Simulation summary

formula, system, functional, remark, ¹⁷O C_Q [MHz]
amorphous In-Ga-Zn-O (In:Ga:Zn = 3:2:1), "O atom (bonded to 1 In, 1 Ga and 1 Zn; 3.21 Å from the defect) at an O vacancy holding two H (charge +2; as one H on metal and a hydroxyl; the missing O was bonded to 2 In and 2 Ga; nearest metals Ga at 1.7 Å, In at 2.3 Å, In at 2.4 Å, Ga at 2.6 Å and In at 3.5 Å)", LAK on r2SCAN geometries, such values missed their lab check; a learned potential made the glass, 4.15
amorphous gallium zinc oxide with an atomic Ga:Zn ratio of 1:5, "O atom (bonded to 4 Zn; 3.55 Å from the defect) at interstitial H (charge -1; as H on metal; nearest metals Zn at 1.7 Å, Zn at 2.0 Å, Zn at 2.4 Å, Zn at 2.5 Å and Zn at 2.9 Å)", LAK on r2SCAN geometries, such values missed their lab check; a learned potential made the glass; usually not the lowest form at this charge, -1.86